[DFT-PBE] CdC6 (P6/mmm) (remark: without LO-TO splitting): ω_max(Γ) = 1493 cm-1